Calculated properties

Si-site Cu (Cu<sub>Si</sub>) in Ba<sub>2</sub>Ga<sub>3</sub>Si (P-6m2, #187) (1-in-4 replacement) was studied in HSE06, where its density of states within about 0.4 eV of the Fermi energy equals 0.463 states/eV per atom. Within r²SCAN+SOC, Si-site Al (Al<sub>Si</sub>) (next to 2 Nb, 9 Si and 3 W) in Nb<sub>2</sub>WSi<sub>6</sub> (C222, #21) (dopant: Al, 4.17%) is found to have a density of states within about 0.4 eV of the Fermi energy of 0.294 states/eV per atom. Y<sub>5</sub>IrZn<sub>4</sub> (P4/mmm, #123) was studied in r2SCAN, where its density of states within about 0.4 eV of the Fermi energy equals 0.662 states/eV per atom. A neutral Sn vacancy in IrSn4 (C2/m) (30-atom cell) was studied in PBEsol, where its density of states within about 0.4 eV of the Fermi energy equals 0.419 states/eV per atom. A neutral Pd-on-Pt antisite in RhPtPdSn (Pmmm) (32-atom cell) was studied in BLYP, where its density of states within about 0.4 eV of the Fermi energy equals 0.805 states/eV per atom. Within optPBE-vdW, a neutral vacant Mo site (Va<sub>Mo</sub>) in a sheet of WMo<sub>2</sub>O<sub>8</sub> (33 atoms/cell) (remark: doubtful: a missing or small moment may come from starting with too little spin, or none) is found to have a density of states within about 0.4 eV of the Fermi energy of 0.450 states/eV per atom. Within r²SCAN+SOC, C-site Cl (Cl<sub>C</sub>) in Ti<sub>2</sub>AlC MAX phase (P6<sub>3</sub>/mmc, #194) (1-in-8 replacement) is found to have a density of states within about 0.4 eV of the Fermi energy of 0.432 states/eV per atom. A neutral vacant La site (Va<sub>La</sub>) in LaCu<sub>4</sub>AsP<sub>2</sub> (P4/nmm, #129) (32 atoms/cell) was studied in SOGGA, where its density of states within about 0.4 eV of the Fermi energy equals 0.288 states/eV per atom. A neutral vacant Pt site (Va<sub>Pt</sub>) (site 1 of 3) in Ca<sub>2</sub>Pt<sub>4</sub>AuSn<sub>3</sub> (P-4m2, #115) (30 atoms/cell) was studied in optB88-vdW, where its density of states within about 0.4 eV of the Fermi energy equals 0.464 states/eV per atom. Within r2SCAN, Ni-site Co (Co<sub>Ni</sub>) (site 3 of 7) in Pt<sub>3</sub>Ni<sub>7</sub> (Pmm2, #25) (1-in-28 replacement) is found to have a density of states within about 0.4 eV of the Fermi energy of 1.102 states/eV per atom, a near-E<sub>F</sub> spin polarization of -62.99 %, a total magnetization of the cell of 26.63 μB and a largest local magnetic moment (spin contribution) of 2.053 μB. Within r2SCAN, Hf-site Nb (Nb<sub>Hf</sub>) in Hf<sub>2</sub>TiS<sub>2</sub>Se<sub>4</sub> (P-3m1, #164) (1-in-8 replacement) is found to have a density of states within about 0.4 eV of the Fermi energy of 0.328 states/eV per atom. Within HISS, Nb substituting for Ta in Ba3Ta2O7 (I4/mmm) (1 in 4) (remark: doubtful: the cells may be in different spin or electronic states, so their differences needn't come from the stated change) is found to have a density of states within about 0.4 eV of the Fermi energy of 0.209 states/eV per atom. Zr-site In (In<sub>Zr</sub>) (site 1 of 2) in HfZrSe<sub>2</sub>Te<sub>2</sub> (P3m1, #156) (1-in-6 replacement) was studied in HSE06+D3(BJ), where its density of states within about 0.4 eV of the Fermi energy equals 0.153 states/eV per atom. Sn-site Ga (Ga<sub>Sn</sub>) (next to 3 In, 4 Ni and 2 Rh) in RhNi<sub>5</sub>In<sub>3</sub>Sn<sub>3</sub> (Pmm2, #25) (1-in-6 replacement) was studied in HISS, where its density of states within about 0.4 eV of the Fermi energy equals 0.315 states/eV per atom. A neutral vacant Al site (Va<sub>Al</sub>) (next to 4 Al and 8 Mn) in Mn<sub>2</sub>AgAl<sub>3</sub> (P4/mmm, #123) (24 atoms/cell) was studied in r²SCAN+rVV10, where its density of states within about 0.4 eV of the Fermi energy equals 0.424 states/eV per atom, its near-E<sub>F</sub> spin polarization equals -21.00 %, its total magnetization of the cell equals 22.92 μB and its largest local magnetic moment (spin contribution) equals 3.081 μB. Within PBEsol, Cu substituting for Au in Au2In3Sb (P-4m2) (1 in 8) is found to have a density of states within about 0.4 eV of the Fermi energy of 0.371 states/eV per atom. Within PBEsol, Pt-site Co (Co<sub>Pt</sub>) (site 1 of 4) in Sc<sub>2</sub>Pt<sub>9</sub>Ni (P4/mmm, #123) (1-in-18 replacement) is found to have a density of states within about 0.4 eV of the Fermi energy of 0.990 states/eV per atom, a near-E<sub>F</sub> spin polarization of -17.58 % and a largest local magnetic moment (spin contribution) of 1.903 μB. Within r2SCAN, neutral H in an interstitial position (H<sub>i</sub>) in Pt<sub>4</sub>Pd<sub>4</sub>Bi (I4/mmm, #139) (27 atoms/cell) is found to have a density of states within about 0.4 eV of the Fermi energy of 0.876 states/eV per atom. Te-site Se (Se<sub>Te</sub>) (8-fold site) in Y<sub>7</sub>Co<sub>2</sub>Te<sub>2</sub> (Imm2, #44) (1-in-6 replacement) was studied in HSE06, where its density of states within about 0.4 eV of the Fermi energy equals 0.623 states/eV per atom. Within MS1, Ti<sub>5</sub>Pd<sub>3</sub> (P4/mmm, #123) is found to have a density of states within about 0.4 eV of the Fermi energy of 0.856 states/eV per atom. Within r2SCAN, ScRu<sub>2</sub>As<sub>2</sub> (Fmmm, #69) is found to have a density of states within about 0.4 eV of the Fermi energy of 0.411 states/eV per atom. Within r²SCAN+SOC, V<sub>3</sub>Pd<sub>4</sub> (Cmmm, #65) is found to have a density of states within about 0.4 eV of the Fermi energy of 0.869 states/eV per atom. V substituting for Ta in TaWMo3 (I4mm) (11.1% V) was studied in PBEsol, where its density of states within about 0.4 eV of the Fermi energy equals 0.455 states/eV per atom. Within PBEsol, In substituting for Sc (6-fold site) in Sc7Cl12 (R-3) (1 in 14) is found to have a density of states within about 0.4 eV of the Fermi energy of 0.674 states/eV per atom.